Q: What does DFT-r2SCAN give for N_i in diamond cubic elemental silicon (charge 0, Cs symmetry, local vibrational mode: the 3rd highest of 4, mostly of atoms other than the defect's N)?
A: The harmonic frequency shift on substituting ³⁰Si for ²⁸Si at a neighboring site 1.73 Å from the defect N atom is -8.3 1/cm.